Calculated properties

Calculations on tetragonal BiOBr with GW (G0W0@PBE) yield a calculated band gap of 3.2 eV. Experiment gives BiOBr (P4/nmm) a band gap of 2.8 eV. With MACE-MPA-0 (machine-learned potential), we obtain for L10 AlTi (uniaxial strain ∥ [110]: +0.75%) (remark: without LO-TO splitting) a maximum zone-center phonon frequency (no LO-TO splitting) of 274 cm^-1. With r2SCAN+rVV10, we obtain for C3H6CrN2O6 (space group P21/m) ((001) in-plane biaxial strain of -2.25%) a maximum first-shell Cr–neighbour separation r_max of 1.562 Å. With v2-sregTM, we obtain for Al6Ga4TiHf (space group I-42m) a calculated band gap of 0.0 eV. Calculations on NiCo2O3 (space group P-3m1) with PBEsol (remark: not the ground state) yield an average volume per atom of 9 Å³ per atom. Calculations on CoGdGe3 (space group Pmn21) with PBEsol+DMFT yield a max. long-lived d moment (PM state) of 0.072 μB, a largest instantaneous d-electron local moment of 1.349 μB and a m*/m_band of 1.115. Calculations on ZnHgSSe (space group R3m) with PBEsol yield a formation enthalpy of -0.4 eV atom⁻¹. With PET-MAD-S 1.6 (machine-learned potential), we obtain for GaZnY (space group Imm2) (remark: doubtful) a formation enthalpy of -0.7 eV atom⁻¹. With r2SCAN, we obtain for Bi5Sb3O14 (space group P-1) a calculated smallest direct gap of 1.490 eV. Calculations on ScYCSe (space group P63mc) with r2SCAN yield an a of 3.642 Å, a lattice parameter c of 12.77 Å, a ρ_calc of 5.090 g/cc and an average nearest-neighbour interatomic distance of 2.528 Å. With PBEsol, we obtain for Ti2YBaO6 (space group P4/mmm) a density of electronic states g(E) within roughly 0.2 eV on either side of the Fermi level of 0.256 states/eV per atom. With r2SCAN+rVV10, we obtain for CrSeBr (space group C2/m) (using the CrTeBr cell parameters) an electron band mass of 0.60 m0. With r2SCAN-L, we obtain for La2CaO4 (space group Fd-3m) a calculated band gap of 4.0 eV. Calculations on CoW6Ta (space group P4/mmm) with r2SCAN+rVV10 yield an average volume per atom of 16 Å³ per atom. With r2SCAN, we obtain for Fe3MnSe4 (space group P-42m) a largest on-site spin moment of 3.839 μB. With LDA, we obtain for Zr4C2PO (space group R-3m) (remark: doubtful: it includes the strain energy of another functional's geometry) a formation enthalpy of -1.6 eV atom⁻¹.